First-principles data

Formula  Case  Method  Remark  Result
Σ29 (423)[11-2] symmetric tilt grain boundary in rock-salt TiN  -  r²SCAN  not checked against measurements  ideal work of separation 3.20 J/m2
initially clean amorphous InGaZnO4 with 1.7 O atoms per nm² replaced by S  simulation cell with a 1.16 nm² cross-section parallel to the surface  RPBE//r2SCAN+rVV10  one patch of a glass that a learned potential made  change in vacuum level on surface modification, aligned to the potential in the slab interior 0.10 eV
gas-phase dissociative electron attachment e⁻ + BMe2Cl → BMe2 + Cl⁻  -  B2GP-PLYP-D3(BJ)//ωB97X-D3(BJ)  not checked against measurements  thermochemical threshold Eth(0 K) 1.77 eV
clean Ru(0001)  reaction RuO4 → RuO3* + O* at a full inhibitor layer of benzenethiol (bound by PhSH → C6H5* + S* + ½ H2; 1.9 per nm²), surface cell area 1.57 nm², p = 10 Pa  transition-state theory on rev-vdW-DF2//r2SCAN+rVV10  not checked against measurements; other bonds change too; with estimated vibrations  log10 of the reverse rate constant in s⁻¹ at 250 °C -4.0
slab model of the monoclinic Hf0.5Zr0.5O2 (001) surface (P21/c, free-standing, 6 cation layers)  Hf/Zr in alternate layers, double-sided adsorption, 1 HF per side, cell area 27 Å²  r2SCAN+rVV10  not checked against measurements; sensitive to the arrangement of H  average bond length of 2-fold coordinated F at the surface with the lower vacuum level 2.14 Å; mean Bader (AIM) charge per F atom bonded to 2 cations at the face whose vacuum level lies lower -0.76 e; average bond length of 2-fold coordinated O at the surface with the lower vacuum level 1.98 Å; mean Bader (AIM) charge per O atom bonded to 2 cations at the face whose vacuum level lies lower -1.22 e; average bond length of 3-fold coordinated O at the surface with the lower vacuum level 2.10 Å; mean Bader (AIM) charge per O atom bonded to 3 cations at the face whose vacuum level lies lower -1.31 e
diamond (carbon)  B substitutional next to a Si substitutional, most stable geometry for each charge state  r²SCAN  the pair may not be bound  E(0/−) - E_VBM 1.09 eV; linear pressure coefficient of ε(0/-1) − E_VBM 2 meV/GPa; ∂(E_CBM − ε(0/-1))/∂P 3 meV/GPa
β-Si3N4(0001) with surface group densities of 6.0 nm⁻² (OH) and 6.0 nm⁻² (NH)  reaction O-[C4H12NSi]* + HfCl4 → O-HfCl3* + [C4H12NSi]Cl at a full inhibitor layer of bis(dimethylamino)dimethylsilane (bound by SiMe2(NMe2)2 + H* → SiC4H12N* + C2H7N; 2.0 per nm²), less one molecule per cell,, surface cell area 1.50 nm², p = 10 Pa  transition-state theory on optB88-vdW//r2SCAN+rVV10  not checked against measurements; the slab has a lower form; with estimated vibrations  log10(net TOF / s⁻¹) at 150 °C, without competing reactions -30.9; log10(net TOF / s⁻¹) at 250 °C, without competing reactions -22.5; log10(net TOF / s⁻¹) at 350 °C, without competing reactions -17.1
fcc Ag(111) after random deposition of 4.3 O atoms per nm² and a subsequent anneal  averaged over 2 independent structures, in-plane cell area 117 Å²  LAK + Boltzmann transport  the same calculation in r2SCAN missed its lab check; some of the deposited atoms didn't stay  1 - p (0 for a specular surface) 0.684; thickness-normalized surface resistivity contribution, Δρ·t per surface, thick film 10.60 μΩ cm nm
(001) face of silicon (2×1 structure, rest of the surface covered with H)  band of the antisymmetric C-H stretch of CH3 bonded to Ge (2 modes per cell) at the reacting site after the step SiH3CH3(g) → SiH3* + CH3* (at neighbouring atoms of two dimers in one row (bare Ge and bare Ge)), cell covering 2.4 square nanometres  rev-vdW-DF2  the product may have lower forms  average bond length for the stretching mode 1.100 Å
an O vacancy with added 2 H near the interface of Si4O5N2 on Si(001)  0.3 Å into the amorphous Si4O5N2 from interface 1  HISS  one site in one model; a metastable level in HSE06; the passivant doesn't stay bonded at the defect; the same calculation in HSE06 missed its lab check  +2/+1 trap level above the silicon valence band edge 0.28 eV
Ru_2 on unpassivated Ge(100) p(2×2) (buckled-dimer reconstruction)  energetically lowest form found, including reactive binding to the surface  rev-vdW-DF2  the same calculation in r2SCAN+rVV10 missed its lab check; an atom lies within the surface; it reacts with the surface, and a lower structure may well be missing  energy per metal atom referenced to the bulk phase of the metal 1.37 eV; Eb/n relative to isolated gas-phase atoms (positive = bound) 5.79 eV
ytterbium-doped ZrO2 in the polar Pca2_1 phase, Yb on 12.5% of cation sites with compensating V_O on 3.12% of O sites  stress-free, one Zr28Yb4O62 SQS, monodomain, 1 = long axis, 3 = polarization direction with fluorite as the nonpolar reference  HSE06  not checked against measurements; the polar phase is strongly distorted  stiffness coefficient C44 55 GPa; stiffness coefficient C55 58 GPa; stiffness coefficient C66 91 GPa